First-principles data

| Crystal | Space group | System | Functional | Remark | Result |
|---|---|---|---|---|---|
| Pd4Cu3Sn2 | C2/m | neutral Sn vacancy, 36-atom cell, from the pure elements | r2SCAN+D3(BJ)-ATM | doubtful | E<sub>form</sub> 2.29 eV |
| W2Mo3S2Se8 | Cm | sheet, 2 layers | rVV10 | doubtful | electron affinity χ 4.10 eV |
| Ca3PdAg2 | P4/mmm | Au substituting for Pd, 1 in 4 | r²SCAN | - | energy of substitution -0.23 eV |
| CN<sub>4</sub>Nb<sub>8</sub> | P4/mmm, No. 123 | - | HSEsol | - | electronic density of states near the Fermi level (within about 0.4 eV) 0.439 states/eV per atom |